First-principles data

Formula  Space group  Theory  Remark  Enthalpy of formation [eV/atom]
Li4Zn3  I4/mmm  PET-OMAD-S (machine-learned potential)  -  -0.11
Na2MgZnF6  R3  SevenNet-0 (machine-learned potential)  -  -2.81
C10H6Br2AuI4N2  P-1  MS-PBEl  doubtful: it includes the strain energy of another functional's geometry  0.09
SrCa5Te6  C2/m  AM05  doubtful: it includes the strain energy of another functional's geometry  -1.71